Crystal	Space group	Case	Method	Remark	Result
cubic rhodium aluminide (RhAl)	Pm-3m	freestanding 1.05 nm thick membrane with (110) surface orientation, made, 5 layers of atoms, upper face decorated with ordered chlorine adatoms (8 nm⁻²), J ∥ [1-10], T = 300 K	r²SCAN	not checked against measurements; the adsorbed atoms are so close that they probably repel and overlap	ballistic conductance per unit width G/W 4.71 G₀/nm; ballistic conductance per unit cross-sectional area 0.346 ×10¹⁵ S/m²; conductance per unit cross section relative to bulk in the ballistic limit 0.842; CRTA conductivity divided by the bulk value at identical τ 0.565; ballistic conductance relative to the clean film along the same crystal direction 0.894
cubic iridium (Ir)	Fm-3m	freestanding 0.77 nm thick membrane with (100) surface orientation, made, 4-monolayer film, J ∥ [011], 300 K	PBEsol + non-self-consistent spin-orbit coupling on rescaled r2SCAN geometries	not checked against measurements	ballistic conductance per unit width G/W 18.5 G₀/nm; ballistic conductance per unit cross-sectional area 1.87 ×10¹⁵ S/m²; conductance per unit cross section relative to bulk in the ballistic limit 0.962; CRTA conductivity divided by the bulk value at identical τ 0.617
cubic cobalt disilicide (CoSi2)	Fm-3m	freestanding 1.13 nm thick membrane with (110) surface orientation, made, 6-monolayer film, J ∥ [1-10], 300 K	r²SCAN	not checked against measurements	ballistic conductance per unit width G/W 9.45 G₀/nm; ballistic conductance per unit cross-sectional area 0.649 ×10¹⁵ S/m²; conductance per unit cross section relative to bulk in the ballistic limit 0.813; CRTA conductivity divided by the bulk value at identical τ 0.631
tetragonal tantalum monoarsenide (TaAs)	I4_1md	freestanding 0.52 nm thick membrane with (100) surface orientation, made, 3-monolayer film, J ∥ [001], 300 K	PBEsol + non-self-consistent spin-orbit coupling on rescaled r2SCAN geometries	not checked against measurements; very sensitive to the Fermi level	Sharvin conductance per width GSh/W at a Fermi-level offset of -0.2 eV 1.52 G₀/nm; Sharvin conductance per width GSh/W at a Fermi-level offset of -0.1 eV 1.51 G₀/nm; Sharvin conductance per width GSh/W at a Fermi-level offset of +0.1 eV 1.43 G₀/nm; Sharvin conductance per width GSh/W at a Fermi-level offset of +0.2 eV 1.55 G₀/nm